{"compound": "reaction N2O* → N2* + O* on Ru(0001) precovered with 1.3 DMPD per nm²", "system": "1.59 nm² cell, dmpd: 2,4-dimethylpentadienyl", "method": "optB88-vdW//rev-vdW-DF2", "remark": "the same calculation in rev-vdW-DF2 missed its lab check on clean surfaces' barriers", "forward barrier Ea,fwd, referenced to the adsorbed reactant [eV]": 0.10, "reverse Ea relative to isolated adsorbed products [eV]": 2.67, "transition-state energy referenced to the vapor-phase reactant [eV]": -1.43}
{"compound": "Si–Co–Si-terminated CoSi2(111) dosed from the pristine state to 0.9 adsorbed N per nm²", "system": "1.10 nm² slab cell", "method": "r²SCAN+rVV10", "remark": "a rebuilt layer, which a real surface needn't reach; from a provisional projection; r2SCAN+rVV10's magnetism here may be an artefact", "ICOHP_avg,before of retained Si–Co back bonds for surface Si that ends up bonded to 1 added N [eV]": -2.16, "mean ICOHP of the intact Si–Co back bonds after modification, for surface Si bonded to 1 added N [eV]": -2.36}
{"compound": "the transition state of the gas-phase silylation SiH(N(CH3)2)3 + Si2H6 → CH3N(CH3)SiH(SiH3)N(CH3)CH3 + SiH3N(CH3)2", "system": "singlet path", "method": "ωB97X-D3(BJ)", "imaginary frequency magnitude [cm^-1]": 149, "Hirshfeld group charge Q of the atoms originating from the first reactant [e]": 0.29}
{"compound": "beta-Si3N4", "space_group": "P63/m", "system": "Hf on Si's site next to P on Si's site, charge 0, spin 1/2, about C1 symmetry, nucleus: Si with 4 N at 1.73 to 1.74 Å, 4.61 Å from the atom with the most spin", "method": "PBEsol on HSE06 geometries", "remark": "this charge is never the stable one", "local spin population from Voronoi analysis [electrons]": 0.021}
{"compound": "cubic OsSi (osmium silicide)", "space_group": "Pm-3m", "system": "free-standing [100] nanowire (d = 0.81 nm), wire stoichiometry Os6Si6, 12 atoms in the 1D unit cell", "method": "r²SCAN", "proportion of bulk bonds up to 3.05 Å long missing from the unrelaxed as-cut structure [%]": 31, "fraction of undercoordinated atoms in the ideal bulk-cut structure [%]": 83}
{"compound": "hydroxylated (0001) slab of hexagonal La2O3 (OH coverage: 10.0 nm⁻²)", "system": "O atom (in C5H7O2; bonded to C, and to 2 La of the surface) of reacted acetylacetone (enol) (split into C5H7O2 (on La) and H (on O)), adsorbed at a surface density of 0.83 × 10¹⁴ per cm²", "method": "r²SCAN ΔSCF on r²SCAN+rVV10 geometries", "remark": "its lab check passed, but had no case like this; one of several forms of this termination; the surface is metastable, as it has a lower form; the substrate's O line converged slowly; other products may be lower", "initial-state contribution to the O 1s core-level shift relative to the substrate peak [eV]": 2.21}
{"compound": "decomposition of SiH2Cl2* to SiHCl2* + H* on Ru/Si-terminated RuSi(110) in the CsCl structure type, preloaded with 14.4 Si/nm²", "system": "slab cell with a surface area of 0.97 nm²", "method": "harmonic transition-state theory on RPBE//rev-vdW-DF2", "reactive sticking coefficient at 300 °C (log10)": -12.3}
{"compound": "2H-MoS2:Te (P63/mmc, [Te] = 3.7×10²⁰ cm⁻³, 1% of S sites)", "system": "bulk, neutral dopants in a periodic supercell, pristine r2SCAN+rVV10 lattice constants, 3m site symmetry", "method": "r²SCAN+rVV10", "remark": "not checked against measurements", "average first-shell distance around tellurium [angstrom]": 2.688, "displacement of the Te atom from its ideal lattice site [angstrom]": 0.36, "average first-shell distance around the replaced atom in the undoped lattice [angstrom]": 2.405}
{"compound": "monoclinic ZrO2", "system": "Y_Zr–Cl_O center, charge -1, spin 1/2, on the O site with 3 Zr at a mean 2.09 Å, about C1 symmetry, nucleus: Zr with 7 O at 2.06 to 2.29 Å, 3.11 Å from the atom with the most spin", "method": "HSE06", "remark": "hardly checked against measurements for such a metal; the orbital term is left out, and may be large; the isotropic part lacks core polarization", "⁹¹Zr dipolar hyperfine term T (A∥ = a_iso + 2T) [MHz]": -6.97}
{"compound": "amorphous gallium-zinc oxide (5:1 Ga:Zn)", "system": "O atom (neighbours Ga at 1.85 Å (which has 4 O), Ga at 1.91 Å (5 O), Ga at 2.00 Å (5 O)), pristine, quenched model 4, 1 eV broadening, energies calibrated against the measured ZnO peak", "method": "r²SCAN with a full core hole", "remark": "not checked against measurements; a learned potential made the glass", "oxygen K-edge photoabsorption cross section at peak 1 of 3 [Mb]": 1.26, "O K-edge XANES peak height (absolute cross section, 2nd of 3 peaks) [Mb]": 0.81, "O K-edge XANES peak cross-section (peak 3 of 3) [Mb]": 0.70}
{"compound": "baddeleyite-type HfO2", "system": "Ti_Hf–Si_Hf center, charge +1, spin 1/2, about C1 symmetry, nucleus: Hf with 7 O at 2.01 to 2.35 Å, 2.35 Å from the atom with the most spin", "method": "r²SCAN on HSE06 geometries", "remark": "a lower, rearranged state exists; the isotropic part lacks core polarization", "A_iso(¹⁷⁷Hf) [MHz]": -19.4, "¹⁷⁷Hf anisotropic hyperfine parameter b (A∥ = a + 2b) [MHz]": -0.88}
{"compound": "WN", "space_group": "Pm-3m", "system": "B trapped at a vacancy of W, B next to 3 N, including the vacancy's formation, B taken from B2H6 with release of H2, removed W referred to the pure element", "method": "r²SCAN+rVV10 on rescaled r²SCAN geometries", "remark": "not checked against measurements", "solution energy without ZPE correction [eV]": 3.10, "heat of solution with the ZPE correction calculated in r2SCAN [eV]": 2.81}